First-principles data

| Compound | Symmetry | Functional | Result |
|---|---|---|---|
| Sn₂Ge₃C | Imm2 | MS-PBEl | formation enthalpy 0.44 eV atom⁻¹ |
| ordered Cd₀.₅Hg₀.₅Te₀.₅Se₀.₅ | Cm | HSE | atomic volume 32.1 A^3/atom |
| MgZrAuPd | F-43m | r²SCAN | lowest optical phonon frequency at Γ (imaginary shown as negative) 64.14 1/cm |
| GaAl3As3Sb | P3m1 | PET-MAD-S 1.6 (machine-learned potential) | formation enthalpy -0.44 eV atom⁻¹ |